crystal  space group  functional  result
RbUSbO<sub>6</sub>  Imma  r²SCAN  electrons per atom (filled shells, Rb 4p) 6.0; band centre from the valence band top (filled shells, Rb 4p) -9.41 eV; electrons per atom (filled shells, U 6d) 1.7; band centre from the valence band top (filled shells, U 6d) -3.39 eV; electrons per atom (filled shells, U 5f) 2.4; band centre from the valence band top (filled shells, U 5f) -2.13 eV
Nb<sub>2</sub>Rh<sub>3</sub>In  P4/mmm  r²SCAN  resistivity times mean free path along worst axis 11.3 ×10⁻¹⁶ Ω m²